Relaxed structures from a DFT study of interstitial Ta in MgZnO2 (Pmc21)

They can include metastable forms and reference structures, such as a clean host or a free molecule. Learned potentials proposed many of the starting structures, and made any amorphous part.

A periodic cell (Mg40O80TaZn40, charge +4, atomic moments summing to 0.8 μB), relaxed in r2SCAN:
161
Lattice="13.0582 0 0 6.5291 5.614 -10.3053 6.5291 11.228 5.1527" pbc="T T T"
Zn 16.183 8.482 -8.958
Mg 16.319 4.471 -7.761
Mg 6.54 4.555 -7.782
Zn 8.274 7.513 -7.765
Mg 9.798 4.623 -7.75
Mg 13.054 4.576 -7.729
Zn 11.402 7.448 -7.715
Mg 9.847 10.259 -7.724
Mg 13.078 10.268 -7.746
Mg 19.723 10.365 -7.723
Zn 14.539 7.396 -7.505
Mg 16.373 10.481 -7.493
O 6.476 6.545 -7.379
Ta 17.91 7.492 -7.24
O 11.475 9.329 -7.154
O 14.774 9.332 -7.183
O 13.076 12.136 -7.187
O 22.895 12.144 -7.195
O 13.004 6.441 -7.074
O 9.784 6.495 -7.127
O 18.072 9.416 -7.088
O 21.261 9.351 -7.133
O 19.622 12.183 -7.107
O 16.345 12.306 -7.073
O 16.344 6.37 -7.021
Zn 4.897 3.669 -5.171
Zn 8.169 3.728 -5.186
Zn 11.417 3.717 -5.18
Mg 9.786 6.541 -5.167
O 17.936 7.479 -5.19
Zn 11.433 9.338 -5.152
Mg 9.822 12.178 -5.201
Mg 13.067 12.181 -5.195
Zn 21.225 14.929 -5.19
Zn 24.517 14.897 -5.231
Zn 14.697 14.984 -5.182
Zn 17.988 14.987 -5.154
Zn 14.674 3.669 -5.134
Mg 12.993 6.507 -5.093
Zn 14.667 9.349 -5.113
Zn 8.227 9.36 -5.144
Mg 19.627 12.215 -5.135
Mg 16.33 12.3 -5.098
Mg 16.238 6.427 -4.957
Zn 18.002 9.501 -4.896
O 6.51 4.657 -4.576
O 9.792 4.679 -4.568
Mg 6.532 6.567 -4.572
O 11.395 7.46 -4.555
O 14.659 7.452 -4.61
O 9.828 10.317 -4.561
O 13.069 10.303 -4.587
O 16.311 10.344 -4.63
O 11.443 13.059 -4.589
O 14.661 13.112 -4.575
O 18.002 13.105 -4.556
O 21.269 13.075 -4.569
O 13.036 15.894 -4.583
O 16.333 15.906 -4.562
O 13.054 4.643 -4.544
O 16.332 4.588 -4.495
O 8.193 7.491 -4.543
O 19.662 10.322 -4.526
O 22.886 15.832 -4.549
O 19.639 15.911 -4.536
Zn 8.185 1.793 -2.65
Zn 4.906 1.81 -2.576
Zn 11.446 1.829 -2.635
Zn 14.681 1.822 -2.552
Mg 6.499 4.523 -2.631
Mg 9.814 4.628 -2.626
Mg 13.067 4.612 -2.597
Zn 11.416 7.469 -2.571
Zn 14.624 7.468 -2.58
Mg 9.827 10.281 -2.58
Mg 13.045 10.264 -2.601
Mg 16.285 10.306 -2.602
Zn 11.433 13.049 -2.603
Zn 14.664 13.096 -2.593
Zn 17.975 13.088 -2.573
Zn 21.244 13.058 -2.583
Mg 16.316 4.546 -2.539
Zn 8.303 7.519 -2.545
Mg 19.656 10.295 -2.546
O 6.512 6.505 -2.245
O 8.18 3.712 -2.063
Zn 17.896 7.499 -2.117
O 14.691 9.341 -2.054
O 17.961 9.391 -2.117
O 11.421 3.708 -1.981
O 14.666 3.711 -1.963
O 13.041 6.482 -1.988
O 16.291 6.476 -2.043
O 11.435 9.336 -1.994
O 8.197 9.358 -1.972
O 9.809 12.136 -1.956
O 13.061 12.121 -1.994
O 19.603 12.146 -1.975
O 16.318 12.157 -2.03
O 11.447 14.942 -1.99
O 21.211 14.936 -1.96
O 14.695 14.975 -2.002
O 17.944 14.959 -1.994
O 4.904 3.697 -1.949
O 9.812 6.459 -1.93
Zn 7.952 3.785 -0.198
Mg 9.828 0.739 -0.128
Zn 11.583 3.84 -0.094
Mg 6.572 6.552 -0.093
Zn 14.676 9.352 -0.05
Mg 16.322 12.191 -0.06
Mg 3.281 0.926 -0.005
Mg 6.533 0.907 -0.008
Zn 4.854 3.681 0.02
Zn 14.718 3.71 -0.005
Mg 16.277 6.519 -0.004
Mg 9.824 6.574 0.028
Mg 13.068 6.589 -0.017
Zn 8.199 9.361 0.025
Zn 11.441 9.355 -0.002
Zn 17.973 9.431 -0.01
Mg 9.805 12.156 0.017
Mg 13.063 12.163 -0.031
Mg 19.602 12.184 -0.015
Mg 13.064 0.926 0.058
O 17.968 7.466 0.361
O 8.165 7.442 0.543
O 16.32 10.306 0.513
O 14.695 13.078 0.549
O 1.641 1.843 0.588
O 4.928 1.822 0.612
O 8.23 1.831 0.565
O 3.267 4.67 0.608
O 6.502 4.708 0.576
O 13.103 4.711 0.635
O 11.444 7.459 0.604
O 14.697 7.476 0.558
O 9.818 10.285 0.615
O 13.078 10.298 0.583
O 19.602 10.307 0.58
O 11.444 13.048 0.602
O 21.225 13.041 0.623
O 17.956 13.067 0.562
O 9.822 4.664 0.69
O 11.368 1.833 0.821
Zn 4.931 7.464 2.472
Zn 8.149 7.534 2.546
Mg 16.337 10.227 2.479
Zn 14.726 7.505 2.554
Zn 11.492 7.561 2.585
Mg 6.534 10.292 2.568
Mg 9.814 10.271 2.584
Mg 13.088 10.283 2.552
O 17.964 9.329 3.076
O 8.16 9.391 3.138
O 14.718 9.374 3.138
O 16.35 12.096 3.119
O 11.464 9.415 3.174
O 9.799 12.138 3.19
O 13.1 12.147 3.192
O 19.553 12.146 3.246

A periodic cell (Mg40O80TaZn40, charge +3), relaxed in r2SCAN:
161
Lattice="13.0582 0 0 6.5291 5.614 -10.3053 6.5291 11.228 5.1527" pbc="T T T"
Mg 9.816 4.686 -7.79
Mg 13.037 4.686 -7.788
Zn 8.146 7.495 -7.757
Zn 14.709 7.495 -7.757
Zn 17.958 7.496 -7.789
Mg 6.541 4.644 -7.732
Mg 16.314 4.645 -7.732
Mg 16.35 10.268 -7.723
Mg 19.56 10.27 -7.723
O 11.424 9.436 -7.295
O 6.525 6.546 -7.217
O 16.329 6.548 -7.217
Mg 13.225 10.349 -7.162
Mg 9.624 10.351 -7.166
O 9.749 6.541 -7.06
O 13.102 6.543 -7.061
Zn 11.425 7.407 -7.077
O 17.955 9.352 -7.128
O 16.344 12.137 -7.141
O 19.567 12.14 -7.142
O 14.81 9.303 -7.01
O 21.1 9.303 -7.011
O 13.088 12.253 -7.031
O 22.818 12.256 -7.031
Zn 8.249 3.686 -5.285
Zn 14.607 3.684 -5.285
Mg 6.511 6.593 -5.273
Mg 16.342 6.593 -5.273
Zn 11.425 3.712 -5.172
Zn 4.898 3.752 -5.171
Zn 17.951 9.36 -5.15
Mg 16.358 12.19 -5.164
Mg 19.553 12.192 -5.165
Zn 14.734 15.006 -5.173
Zn 17.957 14.977 -5.23
Zn 21.184 15.01 -5.171
Mg 9.697 6.499 -5.061
Mg 13.155 6.499 -5.062
Mg 13.083 12.311 -5.053
Mg 22.827 12.313 -5.053
Zn 24.49 15.031 -5.127
Zn 8.011 9.291 -5.033
Zn 14.834 9.289 -5.032
O 6.63 4.715 -4.821
O 16.224 4.715 -4.823
Zn 11.421 9.373 -4.799
O 11.426 7.441 -4.711
O 9.745 10.322 -4.71
O 13.101 10.32 -4.712
O 17.956 7.454 -4.566
O 14.761 13.129 -4.587
O 17.955 13.13 -4.575
O 21.149 13.131 -4.586
O 13.095 15.927 -4.561
O 22.825 15.927 -4.561
O 16.37 15.988 -4.594
O 19.544 15.988 -4.593
O 9.799 4.647 -4.519
O 13.055 4.646 -4.522
O 8.096 7.428 -4.475
O 14.757 7.426 -4.473
O 16.37 10.337 -4.487
O 19.534 10.339 -4.488
O 11.427 13.141 -4.539
Mg 6.719 4.597 -2.92
Mg 16.131 4.597 -2.922
Zn 4.896 1.87 -2.752
O 4.896 3.848 -2.72
Zn 8.169 1.842 -2.631
Zn 11.426 1.845 -2.559
Zn 14.682 1.841 -2.63
Mg 9.815 4.603 -2.563
Mg 13.037 4.603 -2.566
Zn 11.425 7.413 -2.564
Zn 17.956 7.498 -2.614
Mg 9.722 10.265 -2.631
Mg 13.125 10.265 -2.633
Zn 14.761 13.098 -2.613
Zn 17.955 13.133 -2.591
Zn 21.15 13.098 -2.612
Zn 8.1 7.429 -2.492
Zn 14.75 7.428 -2.489
Mg 16.363 10.28 -2.521
Mg 19.545 10.28 -2.52
Zn 11.428 13.113 -2.55
O 11.424 9.353 -2.21
O 9.755 12.13 -2.09
O 13.099 12.128 -2.091
O 14.742 14.981 -2.084
O 21.17 14.981 -2.084
O 8.157 3.733 -1.974
O 11.426 3.729 -1.962
O 14.694 3.733 -1.976
O 9.781 6.499 -2.002
O 13.068 6.498 -2.002
O 8.126 9.321 -2.011
O 14.723 9.322 -2.015
O 16.355 12.147 -1.954
O 19.556 12.147 -1.954
O 11.427 14.984 -2.025
O 17.955 15.021 -1.996
O 6.455 6.343 -1.88
O 16.396 6.343 -1.88
O 17.954 9.3 -1.931
Zn 4.895 5.068 -1.236
Mg 3.242 0.947 -0.128
Mg 6.555 0.948 -0.127
Zn 11.426 9.361 -0.112
Mg 9.775 12.173 -0.11
Mg 13.08 12.174 -0.111
Mg 9.788 0.947 0.003
Mg 13.068 0.946 0.002
Zn 8.25 3.702 -0.017
Zn 11.43 3.743 0.005
Zn 14.606 3.702 -0.019
Mg 9.801 6.565 -0.009
Mg 13.052 6.566 -0.01
Zn 8.146 9.347 0.004
Zn 14.705 9.353 -0.002
Mg 16.342 12.168 0.01
Mg 19.57 12.168 0.01
Zn 17.955 9.322 0.07
Mg 6.549 6.529 0.188
Mg 16.302 6.532 0.188
O 4.898 2.026 0.359
O 11.427 13.045 0.415
O 11.428 1.866 0.544
O 11.426 7.495 0.515
O 9.804 10.297 0.492
O 13.048 10.299 0.492
O 14.691 13.075 0.546
O 21.223 13.075 0.546
O 1.676 1.861 0.571
O 8.121 1.861 0.571
O 9.792 4.7 0.608
O 13.065 4.701 0.609
O 8.177 7.459 0.596
O 14.675 7.463 0.593
O 16.322 10.293 0.606
O 19.589 10.293 0.606
O 17.956 13.081 0.61
O 17.956 7.437 0.694
Ta 4.898 3.789 0.937
O 3.151 4.596 1.056
O 6.644 4.595 1.058
Zn 11.426 7.497 2.528
Mg 9.813 10.289 2.477
Mg 13.039 10.29 2.477
Zn 8.212 7.528 2.611
Zn 14.639 7.535 2.606
Mg 6.54 10.282 2.587
Mg 16.313 10.284 2.588
Zn 4.895 7.536 2.691
O 8.201 9.411 3.136
O 11.426 9.377 3.09
O 14.652 9.414 3.138
O 9.826 12.17 3.081
O 13.025 12.171 3.082
O 17.955 9.421 3.185
O 16.303 12.156 3.181
O 19.607 12.155 3.181

A periodic cell (Mg40O80TaZn40, charge +5), relaxed in r2SCAN:
161
Lattice="13.0582 0 0 6.5291 5.614 -10.3053 6.5291 11.228 5.1527" pbc="T T T"
Mg 9.766 4.633 -7.719
Mg 6.5 4.658 -7.706
Mg 13.081 4.683 -7.702
Mg 16.318 4.675 -7.728
Zn 8.173 7.42 -7.706
Zn 11.386 7.42 -7.7
Zn 17.927 7.423 -7.725
Zn 14.714 7.576 -7.705
Mg 9.747 10.259 -7.716
Mg 12.81 10.136 -7.574
O 16.509 12.011 -7.261
O 13.08 6.577 -7.161
O 14.593 9.476 -7.176
O 18.065 9.47 -7.193
O 13.154 12.071 -7.165
O 9.778 6.477 -7.119
O 6.5 6.557 -7.123
O 16.309 6.568 -7.114
O 11.257 9.281 -7.051
O 19.324 11.975 -7.122
O 22.824 12.116 -7.079
O 8.336 9.222 -6.946
Mg 19.832 10.116 -6.624
Zn 4.874 3.728 -5.155
Zn 8.143 3.712 -5.196
Zn 11.44 3.738 -5.215
Zn 14.7 3.748 -5.17
Mg 6.519 6.533 -5.162
Mg 9.808 6.496 -5.171
Mg 13.074 6.592 -5.196
Zn 14.692 9.381 -5.206
Mg 16.294 12.164 -5.197
Mg 16.304 6.539 -5.143
Zn 11.424 9.335 -5.083
Mg 9.807 12.178 -5.091
Mg 13.055 12.171 -5.126
Zn 14.661 15.044 -5.062
Zn 21.233 14.981 -5.116
Zn 24.485 14.972 -5.13
Zn 17.929 15.102 -5.005
Zn 8.465 9.181 -4.926
Zn 17.816 9.305 -4.92
Mg 19.541 12.266 -4.934
O 19.623 10.26 -4.672
O 14.692 13.115 -4.66
O 17.879 13.156 -4.651
O 9.79 4.638 -4.604
O 6.52 4.675 -4.576
O 13.059 4.714 -4.617
O 11.415 7.447 -4.579
O 17.954 7.449 -4.561
O 14.699 7.511 -4.591
O 13.05 10.299 -4.552
O 11.438 13.09 -4.571
O 21.224 13.087 -4.576
O 16.315 4.683 -4.52
O 8.166 7.359 -4.51
O 16.293 10.343 -4.519
O 19.614 15.941 -4.526
O 22.858 15.929 -4.549
O 13.021 15.962 -4.524
O 16.281 16.014 -4.535
O 9.861 10.341 -4.393
Zn 11.395 1.871 -2.688
Mg 9.771 4.684 -2.665
Mg 13.055 4.706 -2.67
Zn 8.185 1.879 -2.61
Zn 14.634 1.952 -2.584
Mg 6.514 4.671 -2.629
Mg 16.308 4.672 -2.556
Zn 11.448 7.489 -2.634
Zn 14.705 7.514 -2.62
Mg 19.611 10.224 -2.62
Mg 13.052 10.252 -2.57
Zn 11.427 13.103 -2.562
Zn 14.663 13.084 -2.621
Zn 17.905 13.107 -2.586
Zn 21.259 13.113 -2.557
Zn 4.922 1.938 -2.54
Zn 8.127 7.433 -2.55
Zn 17.935 7.45 -2.547
Mg 16.288 10.28 -2.534
Mg 9.822 10.276 -2.436
O 11.407 3.795 -2.092
O 19.578 12.117 -2.12
O 17.962 14.979 -2.052
O 8.168 3.797 -2.007
O 9.809 6.539 -2.013
O 13.061 6.549 -1.998
O 16.303 6.546 -1.958
O 17.962 9.363 -2.04
O 13.05 12.124 -1.987
O 16.299 12.154 -2.001
O 11.403 14.978 -1.981
O 14.658 14.952 -2.027
O 21.23 14.979 -1.996
O 3.233 1.08 -1.946
O 4.91 3.828 -1.921
O 14.634 3.832 -1.931
O 6.513 6.515 -1.935
O 8.163 9.32 -1.945
O 11.44 9.309 -1.87
O 14.673 9.358 -1.946
O 9.796 12.152 -1.917
Zn 11.441 3.548 -0.246
Zn 7.937 3.58 -0.143
Mg 13.129 6.664 -0.088
Mg 9.814 6.79 -0.142
Mg 19.591 12.189 -0.108
Mg 9.783 0.931 -0.014
Mg 3.246 1.044 0.027
Mg 13.049 0.97 0.03
Zn 14.722 3.749 0.004
Zn 4.87 3.78 0.025
Mg 6.488 6.571 0.004
Mg 16.319 6.605 -0.001
Zn 8.132 9.397 0.023
Zn 14.704 9.383 0.027
Zn 17.948 9.374 -0.032
Mg 9.792 12.222 0.047
Mg 13.059 12.2 -0.012
Mg 16.31 12.187 -0.029
Mg 6.516 0.967 0.071
Zn 11.464 9.478 0.07
O 17.966 13.074 0.507
O 1.588 1.936 0.627
O 4.899 1.932 0.62
O 8.184 1.869 0.607
O 11.395 1.884 0.616
O 3.238 4.738 0.632
O 14.691 7.481 0.649
O 17.956 7.488 0.614
O 9.781 10.28 0.64
O 16.338 10.313 0.603
O 19.58 10.32 0.598
O 11.437 13.084 0.633
O 14.69 13.078 0.584
O 21.187 13.087 0.586
O 12.777 4.824 0.714
O 9.929 4.905 0.744
O 13.075 10.322 0.671
O 6.689 4.758 0.778
O 8.178 7.346 0.755
O 11.463 7.274 0.846
Mg 8.436 5.439 2.017
Ta 11.365 5.361 1.971
Zn 4.838 7.492 2.59
Zn 14.748 7.515 2.595
Zn 7.788 7.886 2.618
Mg 16.323 10.271 2.583
Mg 13.109 10.407 2.64
Mg 19.503 10.434 2.579
Mg 9.759 10.467 2.619
Zn 11.413 7.873 2.831
O 14.667 9.352 3.182
O 17.974 9.354 3.161
O 8.122 9.589 3.208
O 16.333 12.158 3.17
O 19.536 12.263 3.216
O 11.41 9.64 3.257
O 13.086 12.251 3.252

A periodic cell (Mg40O80TaZn40, charge +5), relaxed in r2SCAN:
161
Lattice="13.0582 0 0 6.5291 5.614 -10.3053 6.5291 11.228 5.1527" pbc="T T T"
Mg 9.902 8.701 -8.383
Mg 6.508 4.587 -7.731
Mg 13.053 4.587 -7.699
Mg 16.355 4.632 -7.693
Mg 9.793 4.681 -7.749
Zn 17.838 7.412 -7.723
Zn 14.744 7.505 -7.724
Mg 12.956 10.275 -7.731
Mg 16.189 10.285 -7.726
Zn 7.98 7.245 -7.625
Zn 11.711 7.341 -7.502
Mg 19.312 10.045 -7.518
O 21.282 9.486 -7.341
O 9.801 6.679 -7.208
O 11.378 9.239 -7.203
O 13.23 6.405 -7.054
O 6.397 6.468 -7.083
O 16.28 6.48 -7.101
O 17.706 9.26 -7.064
O 14.585 9.368 -7.147
O 19.954 11.914 -7.12
O 13.032 12.141 -7.123
O 16.313 12.139 -7.107
O 22.746 12.233 -7.129
Zn 4.904 3.711 -5.183
Zn 8.169 3.713 -5.164
Zn 11.416 3.715 -5.183
Zn 14.687 3.708 -5.24
Mg 9.81 6.554 -5.171
Zn 11.41 9.352 -5.216
Zn 14.644 9.36 -5.165
Zn 14.69 14.974 -5.167
Mg 6.487 6.515 -5.109
Mg 13.117 6.53 -5.097
Mg 16.298 6.536 -5.145
Zn 8.207 9.338 -5.122
Zn 17.803 9.287 -5.066
Mg 9.851 12.164 -5.061
Mg 13.073 12.185 -5.145
Mg 16.295 12.181 -5.131
Zn 17.938 14.971 -5.136
Zn 24.527 15.003 -5.15
Mg 19.56 12.096 -5.003
Zn 21.232 15.264 -4.921
O 21.21 13.172 -4.775
O 8.153 7.457 -4.671
O 19.557 10.196 -4.66
O 6.529 4.649 -4.565
O 13.07 4.646 -4.603
O 16.304 4.646 -4.624
O 9.804 4.691 -4.588
O 17.93 7.423 -4.561
O 11.453 7.453 -4.633
O 14.705 7.492 -4.55
O 9.783 10.293 -4.572
O 13.013 10.305 -4.569
O 11.446 13.117 -4.597
O 14.688 13.11 -4.561
O 17.958 13.077 -4.617
O 16.321 15.946 -4.56
O 16.255 10.321 -4.509
O 13.094 15.965 -4.538
O 19.506 16.012 -4.504
O 22.94 16.008 -4.509
Zn 14.69 1.831 -2.705
Zn 4.866 1.894 -2.654
Mg 16.305 4.631 -2.681
Mg 13.054 4.655 -2.664
Zn 8.159 1.892 -2.554
Zn 11.475 1.896 -2.601
Mg 6.555 4.656 -2.617
Mg 9.808 4.656 -2.615
Zn 8.18 7.462 -2.63
Zn 11.438 7.479 -2.639
Zn 14.688 7.483 -2.599
Zn 17.983 7.464 -2.607
Mg 9.806 10.216 -2.591
Mg 19.568 10.189 -2.629
Mg 13.061 10.25 -2.601
Zn 11.469 13.062 -2.598
Zn 14.703 13.108 -2.572
Zn 17.905 13.092 -2.604
Zn 21.233 13.053 -2.615
Mg 16.291 10.263 -2.545
O 16.322 6.488 -2.069
O 9.796 12.111 -2.088
O 19.583 12.102 -2.14
O 21.234 14.913 -2.097
O 14.677 3.738 -2.044
O 4.876 3.788 -2.024
O 8.178 3.782 -1.979
O 11.465 3.79 -1.955
O 6.549 6.525 -2.005
O 9.812 6.534 -2.027
O 13.068 6.502 -1.991
O 8.156 9.334 -2.037
O 11.444 9.333 -2.001
O 17.929 9.335 -2.002
O 13.085 12.115 -1.987
O 16.318 12.134 -1.956
O 11.43 14.921 -2.002
O 14.706 15.006 -1.995
O 17.926 14.969 -2.015
O 6.471 1.04 -1.906
O 14.675 9.319 -1.904
Zn 5.139 3.732 -0.151
Zn 14.47 3.657 -0.183
Mg 16.494 6.626 -0.201
Mg 3.28 0.922 -0.058
Mg 9.8 6.598 -0.059
Mg 13.017 6.588 -0.06
Mg 9.8 12.163 -0.094
Mg 19.584 12.166 -0.119
Mg 9.83 1.023 0.003
Mg 13.105 0.969 0.013
Zn 11.331 3.737 -0.022
Zn 8.196 3.771 -0.01
Mg 6.596 6.611 -0.034
Zn 8.167 9.371 -0.032
Zn 11.428 9.383 -0.032
Zn 17.983 9.389 -0.018
Zn 14.693 9.533 0.02
Mg 13.064 12.194 -0.025
Mg 16.336 12.202 0.014
Mg 6.48 1.041 0.056
O 11.412 13.058 0.545
O 21.218 13.056 0.485
O 8.161 1.895 0.596
O 11.501 1.925 0.616
O 6.553 4.747 0.6
O 9.82 4.745 0.617
O 8.202 7.499 0.592
O 11.448 7.48 0.595
O 18 7.485 0.581
O 9.804 10.311 0.57
O 13.053 10.309 0.643
O 16.34 10.299 0.629
O 19.6 10.327 0.574
O 14.691 13.068 0.61
O 17.992 13.074 0.571
O 1.752 1.967 0.719
O 4.769 2.011 0.717
O 3.159 4.765 0.76
O 14.791 7.113 0.757
O 13.263 4.816 0.864
Ta 15.038 5.671 2.042
Zn 5.007 7.575 2.544
Zn 11.183 7.613 2.496
Mg 9.778 10.304 2.543
Zn 8.129 7.499 2.576
Mg 19.606 10.317 2.557
Mg 13.001 10.424 2.605
Mg 16.371 10.379 2.599
O 8.166 9.378 3.148
O 11.438 9.384 3.166
O 17.962 9.402 3.162
O 9.784 12.175 3.155
O 16.364 12.238 3.193
O 19.629 12.186 3.209
O 14.676 9.702 3.292
Zn 14.512 7.903 3.474

A periodic cell (Mg16O32TaZn16, charge +5), relaxed in HSE06 with forces of up to 0.26 eV/Å left:
65
Lattice="-6.5291 5.614 5.1527 -6.5291 5.614 -5.1527 -6.5291 -5.614 5.1527" pbc="T T T"
Mg -6.431 4.559 -2.641
O -9.829 6.532 -2.401
O -8.159 3.699 -2.324
O -4.843 3.698 -2.019
Zn -8.159 3.504 -0.388
Mg -9.951 6.67 -0.441
Mg -9.78 0.911 -0.027
Mg -6.536 0.911 -0.027
Zn -11.416 3.768 -0.041
Zn -4.901 3.77 -0.04
Mg -13.05 6.564 0.001
Zn -11.214 9.269 0.158
O -6.744 4.842 0.35
O -9.573 4.841 0.351
O -13.034 10.292 0.423
O -8.158 1.853 0.5
O -11.32 1.935 0.556
O -4.996 1.936 0.555
O -12.974 4.71 0.639
O -11.396 7.416 0.558
Mg -12.987 1.028 0.658
Mg -3.329 1.029 0.655
Ta -8.16 5.6 1.502
Mg -3.357 -1.054 2.51
Zn -8.158 1.913 2.471
Zn -11.2 2.002 2.503
Zn -5.116 2.002 2.503
Zn -11.361 7.413 2.53
Mg -9.754 -0.907 2.637
Mg -6.563 -0.906 2.636
Zn -14.687 1.988 2.555
Mg -13.018 4.652 2.598
Zn -14.687 7.247 2.576
O -13.016 0.917 2.752
O -8.157 4.007 2.759
O -9.555 6.387 2.791
O -4.945 -1.916 3.132
O -9.734 0.985 3.189
O -6.582 0.986 3.189
O -14.687 3.764 3.198
O -16.388 6.515 3.172
O -12.985 6.515 3.173
O -8.158 -1.755 3.304
O -11.5 3.704 3.32
O -4.816 3.703 3.32
Zn -8.157 -3.604 3.5
Mg -9.862 4.602 3.567
Mg -6.453 4.602 3.568
Mg -12.894 1.057 4.712
Mg -9.795 0.95 5.152
Zn -14.688 3.735 5.198
Zn -8.159 -1.634 5.287
Zn -11.631 3.655 5.309
O -14.687 1.606 5.502
O -8.158 -3.692 5.566
O -9.812 4.679 5.576
O -11.449 1.803 5.71
Zn -8.158 3.637 5.741
O -9.872 -0.903 5.793
O -8.158 1.774 5.755
O -16.25 4.698 5.833
O -13.125 4.697 5.832
Zn -11.484 1.799 7.682
Mg -9.827 -0.962 7.752
O -13.29 0.772 7.943

A periodic cell (Mg16O32TaZn16, charge +4, net moment 1 μB), relaxed in HSE06 with forces of up to 0.21 eV/Å left:
65
Lattice="-6.5291 5.614 5.1527 -6.5291 5.614 -5.1527 -6.5291 -5.614 5.1527" pbc="T T T"
Mg -6.537 4.641 -2.662
Mg -9.763 4.601 -2.533
O -8.107 3.779 -1.962
O -4.911 3.813 -1.965
O -9.755 6.458 -1.7
Mg -3.373 0.681 -0.336
Zn -11.421 3.731 0.037
Zn -8.131 3.697 0.007
Zn -5 3.841 -0.041
Zn -11.419 9.388 0.031
Mg -9.781 1.047 0.078
Mg -6.469 1.023 0.084
Mg -13.062 6.613 0.053
O -13.062 10.335 0.534
O -11.484 1.849 0.599
O -4.711 1.872 0.626
O -9.766 4.558 0.637
Mg -9.895 6.461 0.577
O -11.467 7.541 0.624
O -8.113 1.844 0.677
O -6.543 4.633 0.734
O -13.016 4.738 0.666
Mg -9.847 -0.89 2.572
Mg -6.413 -0.901 2.567
Zn -8.172 1.825 2.643
Zn -11.367 1.89 2.554
Mg -9.756 4.445 2.559
Mg -12.955 4.741 2.631
Zn -14.636 7.507 2.636
Zn -11.528 7.578 2.585
Zn -4.95 1.847 2.744
Mg -6.518 4.507 2.714
Mg -16.298 4.798 2.736
O -9.83 6.449 2.819
O -8.134 -1.759 2.968
O -13.207 0.984 2.974
O -4.877 -1.834 3.227
O -9.833 0.918 3.249
O -6.513 0.911 3.238
O -11.428 3.71 3.219
O -4.789 3.721 3.192
O -8.153 3.679 3.27
O -14.602 3.795 3.338
O -16.265 6.606 3.281
O -13.016 6.567 3.283
Ta -14.712 1.889 3.47
Zn -7.961 -1.629 4.913
Mg -6.526 -4.669 5.066
O -8.274 -3.73 5.09
Mg -9.786 0.938 5.214
Zn -11.38 3.664 5.19
Zn -8.167 3.681 5.235
O -14.685 1.905 5.416
Zn -14.64 4.048 5.506
O -9.714 -1.033 5.842
O -11.383 1.835 5.838
O -8.168 1.816 5.823
O -9.786 4.668 5.803
O -16.353 4.763 5.765
O -12.926 4.754 5.778
Mg -13.03 0.923 6.007
Zn -9.508 -2.965 6.371
Zn -11.293 1.947 7.826
O -13.052 0.906 8.102
Zn -14.743 1.926 8.148

A periodic cell (Mg16O32TaZn16, charge +3), relaxed in HSE06 with forces of up to 0.32 eV/Å left:
65
Lattice="-6.5291 5.614 5.1527 -6.5291 5.614 -5.1527 -6.5291 -5.614 5.1527" pbc="T T T"
Mg -6.55 4.665 -2.634
Mg -9.763 4.62 -2.529
O -8.119 3.757 -1.974
O -4.921 3.826 -1.958
O -9.739 6.381 -1.535
Mg -3.377 0.701 -0.37
Zn -11.429 3.723 0.033
Zn -8.136 3.697 -0.003
Zn -4.947 3.815 -0.011
Mg -13.052 6.616 0.037
Mg -9.789 1.027 0.056
Mg -6.46 1.024 0.081
Zn -11.432 9.403 0.053
O -11.499 1.837 0.584
O -4.705 1.875 0.586
Mg -9.906 6.441 0.579
O -11.48 7.551 0.641
O -13.084 10.356 0.562
O -8.12 1.839 0.665
O -9.775 4.516 0.66
O -6.538 4.628 0.696
O -13.028 4.733 0.655
Zn -11.391 1.885 2.546
Mg -9.856 -0.87 2.588
Mg -6.391 -0.873 2.586
Zn -8.148 1.826 2.634
Mg -9.768 4.437 2.572
Mg -12.978 4.731 2.638
Zn -14.648 7.486 2.624
Zn -11.538 7.591 2.593
Zn -4.847 1.879 2.732
Mg -6.524 4.52 2.677
Mg -16.27 4.717 2.721
O -9.859 6.436 2.793
O -8.126 -1.719 2.943
O -13.235 1.008 3.006
O -4.867 -1.856 3.221
O -9.83 0.949 3.243
O -6.457 0.957 3.221
O -11.44 3.704 3.22
O -4.832 3.759 3.231
O -8.15 3.683 3.267
O -16.267 6.56 3.252
O -13.025 6.566 3.276
Ta -14.759 1.912 3.495
O -14.559 3.827 3.485
O -8.277 -3.721 4.947
Zn -7.99 -1.649 4.905
Mg -6.547 -4.668 5.021
Mg -9.785 0.928 5.212
Zn -11.392 3.68 5.195
Zn -8.164 3.693 5.236
O -14.726 1.94 5.517
Zn -14.636 4.04 5.568
O -9.705 -1.03 5.813
O -11.383 1.841 5.817
O -8.166 1.821 5.806
O -9.785 4.686 5.793
O -16.371 4.774 5.795
O -12.904 4.775 5.808
Mg -13.044 0.93 5.953
Zn -9.377 -3.077 6.432
Zn -11.293 1.92 7.807
Zn -14.754 1.942 8.049
O -13.05 0.906 8.057
